Task: estimate the r2SCAN+rVV10 and r2SCAN result for monoclinic LaKSiS$_4$ (space group P2$_1$).
Answer: strongest IR peak position 564 cm⁻¹, intensity of the strongest infrared line 509 km/mol, total infrared intensity 2291 km/mol and frequency of the highest polar LO mode 594 cm⁻¹